DFT results

## ZrSnSSe<sub>3</sub> (P3m1), +1.2% (0001) biaxial strain
r2SCAN+D3(BJ) results
relative change in the (0001) interplanar spacing: -0.720 %

## Hf2Ta3V2C7 (R3m), +1.2% biaxial strain in the (0001) plane
GGA-PBEsol results
relative change in the (0001) interplanar spacing: -0.821 %

## Sc3Al2N5 (R-3m), -4.5% biaxial strain in the (0001) plane
GGA-PBEsol results
relative change in the (0001) interplanar spacing: 1.792 %

## GeSiN<sub>2</sub> (R3m), -2% (0001) biaxial strain
PBE+D3(BJ) results
relative change in the (0001) interplanar spacing: -0.035 %